Simulation summary

C₃₀H₃₆Br₂N₂O₄ (#2) was studied in HSE06+D3 (remark: doubtful), where its electron effective mass equals 4.05 electron masses.
Within GLLB-SC, NaMg₂AlSeS₃ (#8) ((010) plane strained biaxially by +2%, remaining dimensions unchanged) is found to have an electron effective mass of 0.31 electron masses.
InGaAlTe3 (Cm) was studied in r2SCAN+D3(BJ), where its electron effective mass equals 0.26 electron masses.
AgAlO₂ (#33) was studied in r2SCAN, where its electron effective mass equals 0.39 electron masses.